cubic barium ruthenium hydride Ba<sub>2</sub>RuH<sub>6</sub> in Fm-3m, cubic | PET-OMAD-S (machine-learned potential) | bulk modulus 42 GPa
NaLi2N9 in C2/m | PET-OMAD-S (machine-learned potential) | bulk modulus 35 GPa
Ir2MgGa in Fm-3m | WC | theoretical band gap 0.0 eV
V6Sn2O in Fm-3m | r²SCAN+rVV10 | density of states within about 0.2 eV of the Fermi level 1.353 states/eV per atom